1. strontium hafnium sulfide (SrHfS3) (No. 161): DFT-r2SCAN conduction-band effective mass 0.52 m₀
2. ZnPdIrMg (No. 216): DFT-r2SCAN elastic tensor component C11 219 GPa, elastic tensor component C12 134 GPa, elastic tensor component C44 99.0 GPa
3. C17H13FO2 (P-1): r²SCAN with spin–orbit coupling r2SCAN+SOC band gap 2.71 eV
4. Sc8GaSn2 (C2/m), 119Sn Mössbauer spectrum: DFT-r2SCAN Sn Mössbauer shift δ (w.r.t. CaSnO3 or SnO2) 1.69 mm/s, Sn quadrupole splitting -0.74 mm/s, main component Vzz of the EFG tensor at Sn 8.85 ×10²¹ V/m², tin electric field gradient (EFG) asymmetry parameter 0.26
5. C3H3CuN2 (P21/c): r²SCAN+rVV10 shifted to the HSE06 gap refractive index at 589 nm approximately along c* 1.72, nb(589 nm) 1.79, refractive index at 589 nm in a direction 4° from the a axis 1.92
6. Ni9TaSi2 (No. 123): DFT-r2SCAN (remark: metallic, and in good metals electrons carry most of the heat) Pugh's ratio B/G 2.14, vl 6.33 km/s, transverse sound velocity 3.39 km/s, Debye-averaged speed of sound 3.79 km/s, Debye temperature θD 508 K, minimum lattice thermal conductivity κ_min 1.5 W m⁻¹ K⁻¹
7. VMnKBr6 (No. 15): r²SCAN+U+rVV10 average manganese spin moment with its induced spin polarisation included 5 μ_B, average vanadium spin moment with its induced spin polarisation included 2 μ_B
8. Fe4MnSiB2 (No. 140): DFT-r2SCAN optical reflectivity R at 450 nm 50 %, optical reflectivity R at 550 nm 54 %, optical reflectivity R at 633 nm 56 %, optical reflectivity R at 650 nm 57 %
9. Ga3Al5 (Fmmm): DFT-r2SCAN width of the hyperbolic frequency range 0.00 eV, average interband dielectric loss factor ε″ over the 800–2500 nm band 49
10. Zn2AsBr (No. 122): r²SCAN+rVV10 V/N 24.4 A^3/atom
11. BaLaMn2O5 (P4/mmm): DFT-HSE06 largest absolute integrated magnetization in any Mn atomic sphere 3.69 μ_B
12. Ta6Zn7 (R-3m): DFT-r2SCAN ε″ (interband, 0.5 eV) 75, ε″ (interband, 0.75 eV) 53, ε″ (interband, 1 eV) 45, ε″ (interband, 1.25 eV) 35, ε″ (interband, 1.5 eV) 29, ε″ (interband, 2 eV) 23
13. KSn2P2 (R-3m): r²SCAN+rVV10 CIE 1976 lightness 67, a* -4, CIE b* -1, CIELAB chroma 4
14. Y2MnGa3 (P63/mmc): r²SCAN with spin–orbit coupling MAE per unit volume 0.16 MJ/m³, magnetic anisotropy energy (MAE) 0.12 meV per magnetic atom, μ₀H_K 1.2 T, hardness parameter κ 1.29, theoretical (BH)_max 24 kJ/m³, μ₀M_spin 0.35 T
15. SnCrTe3 (No. 11): r²SCAN+rVV10 Fermi-level density of states 0.37 per eV per atom
16. xenon tetrafluoride (XeF4) (No. 14): r²SCAN+rVV10 shifted to the HSE06 gap long-wavelength limit of the optical refractive index n∞ 1.76, electronic contribution to the dielectric constant 3.10, n at 589 nm 1.80, long-wavelength birefringence 0.369, birefringence at a wavelength of 589 nm 0.398, Abbe number (νd) 28